| compound | system | functional | remark | result |
|---|---|---|---|---|
| Zn at the Σ13 (320)[001] symmetric tilt grain boundary in fcc Cu | substituting for Cu, 4.34 solute atoms per nm² | DFT (r2SCAN) | - | shortest zinc-copper distance 2.67 Å; Bader charge of the Zn solute 0.29 e; expansion normal to the boundary relative to the clean boundary 0.07 Å |
| polar orthorhombic ZrO2 (space group Pca2_1) with 6.25% of the cations replaced by Si and 6.25% by Ce | relaxed lattice parameters and positions (zero stress), one Zr28Si2Ce2O64 SQS, no configurational averaging | r²SCAN+rVV10 | - | ECN of Si 4.7; mean Si bond length 1.775 Å; ECN of Zr 6.5; mean Zr bond length 2.138 Å; ECN of Ce 6.5; mean Ce bond length 2.250 Å |
| orthorhombic Hf0.5Zr0.5O2(100)/amorphous SiO2 stack | O atom (bonded to 2 Hf at 2.08 to 2.23 Å and 2 Zr at 2.14 to 2.27 Å; 2.6 Å from the defect's centre; 5.1 Å into the orthorhombic Hf0.5Zr0.5O2 from the interface) at an O vacancy (charge +2; 5.7 Å into the orthorhombic Hf0.5Zr0.5O2 from the interface) in a stack | HSE06 ΔSCF | atoms' shifts narrowly missed their lab check; one small model of the interface; the alloy is an ordered stand-in; atoms move off their sites; the defect has rebonded away from its first site | core-level O 1s binding-energy shift (relative to the mean line inside the orthorhombic Hf0.5Zr0.5O2 without the defect) 0.51 eV |
| reaction Ru(cod)(CO)* → Ru(CO)* + cod* on Ru(0001) | cod: 1,5-cyclooctadiene | harmonic transition-state theory on RPBE//rev-vdW-DF2 | the barrier may be too low, as DFT didn't follow the whole path; DFT didn't follow the whole path | log₁₀ of the forward rate constant kf (s⁻¹) at 200 °C -7.3; log₁₀ of the forward rate constant kf (s⁻¹) at 300 °C -3.8; log₁₀ of the forward rate constant kf (s⁻¹) at 400 °C -1.3; 300 °C reverse rate constant per site at unit coverages, log10(k/s⁻¹) 4.0 |